Sc4BiSe3 (space group Pmmm), neutral Bi on the Se site (Bi_Se) (site 1 of 2), supercell of 32 atoms by r2SCAN meta-GGA → density of states within about 0.4 eV of the Fermi level 0.547 states/eV per atom
Ta2PdSe6 (space group C2/m), P substitutional on Se (P_Se) (site 2 of 3), site fraction 1/18 by HSE06+D3(BJ) → density of states within about 0.4 eV of the Fermi level 0.150 states/eV per atom
YTaGe (space group P4/nmm), Sb substituting for Ge, 1 in 8 by HISS → density of states within about 0.4 eV of the Fermi level 0.604 states/eV per atom
famatinite Cu3SbS4, Hf substitutional on Sb (Hf_Sb), site fraction 1/4 by SCAN+rVV10 → density of states within about 0.4 eV of the Fermi level 0.378 states/eV per atom
Sc5O2 (space group P-1), neutral Sc monovacancy (V_Sc) (site 3 of 3), supercell of 28 atoms by MS-B86bl → density of states within about 0.4 eV of the Fermi level 0.949 states/eV per atom
Sc2IrNi3 (space group R-3m), Lu substitutional on Sc (Lu_Sc), site fraction 1/8 by HSE06 hybrid DFT → density of states within about 0.4 eV of the Fermi level 0.589 states/eV per atom
ordered HfSb0.25As0.5P0.25 (space group P-6m2), Bi substitutional on Sb (Bi_Sb), site fraction 1/4 by mBEEF → density of states within about 0.4 eV of the Fermi level 0.268 states/eV per atom
HfPtPd2 (space group P4/mmm) by HSE06 hybrid DFT (remark: doubtful: the average over energy may be far from the value at the Fermi level itself, and can even change the other way) → density of states within about 0.4 eV of the Fermi level 0.178 states/eV per atom
Na4PtO4 (space group I4/m) by DFT-LDA (remark: doubtful: a missing or small moment may come from starting with too little spin, or none) → density of states within about 0.4 eV of the Fermi level 0.755 states/eV per atom
gray tin (elemental tin), substitutional Pd impurity (Pd_Sn), site fraction 1/32 by HSE06 hybrid DFT → density of states within about 0.4 eV of the Fermi level 0.222 states/eV per atom
TiPt2Se3Te3 (space group P3m1) by DFT-LDA → density of states within about 0.4 eV of the Fermi level 0.528 states/eV per atom, spin polarisation near the Fermi level 15.50 %, largest spin moment on one atom 0.235 μB
Ru4SeCl9Br2 (space group Pmm2), far configuration by HSE06+D3(BJ) → density of states within about 0.4 eV of the Fermi level 0.263 states/eV per atom